Simulation summary

crystal; symmetry; case; theory; remark; result
(110)-oriented Nb3Ni surface; Fm-3m; -; RPBE; -; ΔE_OH* (RPBE) -1.44 eV
eta-MgZn2; P6_3/mmc; -; RPBE; -; "ΔE_OH* (RPBE) -1.33 eV; ΔE_Cl (RPBE) -1.76 eV; ΔE(*Cl) − ΔE(*OH) (GGA-RPBE) -0.433 eV"
L12 HoAl3; -; -; RPBE; −1.44 eV on another face; ΔE_OH* (RPBE) -1.22 eV
(110)-oriented ScTi2Co3 surface; P4/mmm; slab: large; RPBE; -; ΔE_OH* (RPBE) -1.69 eV